Crystal  Symmetry  Functional  Result
PaTe  Pm-3m, cubic  r2SCAN+rVV10  density 11.19 g/cm³; energy above competing phases 36 meV/atom; cohesive energy 5.48 eV/atom; states at Fermi level 0.98 per eV per atom
Co₄Fe₃H  I4/mmm, tetragonal  PBE  density 8.18 g/cm³; energy above competing phases 55 meV/atom; cohesive energy 4.63 eV/atom; states at Fermi level 0.71 per eV per atom
Cs3Na3As2  R-3m  r2SCAN+rVV10  density 3.24 g/cm³; energy above competing phases 39 meV/atom; cohesive energy 1.95 eV/atom
CdTe₃Y₄  Pm-3m, cubic  r2SCAN+rVV10  density 6.10 g/cm³; energy above competing phases 57 meV/atom; cohesive energy 4.50 eV/atom; states at Fermi level 0.51 per eV per atom